- a-InGaZnO4 (low density, 5.24 g/cc), Zn atom (bonded to 4 O; 3.82 Å from the defect) at interstitial H (charge +1; as a hydroxyl; nearest metals Zn at 2.6 Å, Zn at 2.6 Å, In at 2.8 Å, In at 2.9 Å and Ga at 3.2 Å): r2SCAN meta-GGA (remark: such values missed their lab check; a learned potential made the glass) electric quadrupole interaction constant C_Q(⁶⁷Zn) -25.6 MHz, quadrupolar asymmetry parameter ηQ 0.74